[B3PW91] Fr2LuAgI6 (Fm-3m): calculated band gap Eg = 3.49 eV